Calculated properties

When Cd substituting for Pd (site 1 of 3) in alpha-MgPd3 (I4/mmm) (4.17% Cd) is calculated with DFT (PBE) (remark: doubtful), the DOS within ~0.4 eV of EF is 0.629 states/eV per atom.
We ran DFT (r2SCAN) on monoclinic Li2ZrO3 (C2/c, No. 15) (remark: doubtful: it includes the strain energy of another functional's geometry) and found that its formation energy per atom is -3.0 eV/atom. When it is measured, the formation enthalpy is -1762.3 kJ/mol (298 K).
We ran DFT (PBEsol) on Zn substituting for Al (site 1 of 2) in TiNbRu4Al2 (P4/mmm) (1 in 8) and found that its DOS within ~0.4 eV of EF is 0.667 states/eV per atom.
When Be2Zn4TeS2Se3 (Cm, No. 8) is calculated with DFT (PBEsol) (remark: doubtful), the hole effective mass mh* harmonically averaged over directions is 0.325 m_0.
When Mg on the In site (MgIn) (next to 1 As and 3 P) in CuPt-ordered InP0.5As0.5 (1 of 14 replaced) is calculated with DFT (PBEsol), the length of lattice vector a is 4.215 Å, the c is 20.75 Å, the mean dopant–neighbour distance over the 4 closest atoms is 2.555 Å and the volume change per atom is -0.777 %.
When P on the O site (PO) in tetragonal ZrO2 (1 of 16 replaced) is calculated with DFT (PBEsol), the net spin magnetization integrated over the cell is 1 μ_B and the largest local spin magnetic moment μ_spin is 0.220 μ_B.
We ran PBE+D3(BJ) on TiF2Cl2 (Cmmm, No. 65) and found that its atomic volume is 23 Å³/atom.
When N on the B site (NB) (site 1 of 2) in scandium niobium boride (ScNbB2) (Pmn2_1, No. 31) (1 of 16 replaced) is calculated with DFT (r2SCAN), the DOS within ~0.4 eV of EF is 0.460 states/eV per atom.